DFT results

triclinic CdMg8Te12Zn3 (space group P1) was studied in DD-r2SCANH with spin-orbit coupling, where its theoretical bandgap equals 3.20 eV.

Within DFT-r2SCAN, the point defect V(Fe) (q = 0) in D03 triiron silicide (Fe-rich) is found to have a formation enthalpy of 0.57 eV.

Within r2SCAN+rVV10, chalcopyrite CuAlSe2 (space group I-42d) is found to have a K0 of 75 GPa. Experimentally, it has a bulk modulus of 84 GPa (chalcopyrite).

monoclinic Ca3F40PbTi8 (space group Cm) was studied in PBE0, where its total magnetic moment per atom equals 0.00 Bohr magnetons per atom.

Within DFT-r2SCAN, hexagonal AgB2KPt6 (space group P6/mmm) is found to have a total magnetic moment per atom of 0.00 Bohr magnetons per atom.

Within DFT-r2SCAN, monoclinic Ag3RbS2 (space group C2/m) is found to have a theoretical density of 5.64 g/cc, an energy relative to competing phases of 9 meV per atom and an energy of cohesion of 3.04 eV per atom.

Within DFT-r2SCAN, ScRhSi2 (space group Pnma) is found to have an average formation energy E_f for a vacancy set of 2.00 eV.

tetragonal Ca3Hg2Se5 (space group I-4m2) was studied in DFT-HSE06, where its theoretical bandgap equals 1.52 eV.